* [Pd(C2H3N3)(H2O)3]²⁺(aq), square planar, singlet, ligand bound by 1 ring N, protonated at ring N; ligand, in any protonation state: 1,2,4-triazole: B3LYP-D4/C-PCM with 12 explicit outer waters mean bond length from Pd to the ligand's ring N 1.991 Å, mean bond length from Pd to water 2.042 Å, number of hydrogen bonds donated to the outer waters 6, number of hydrogen bonds accepted from the outer waters 2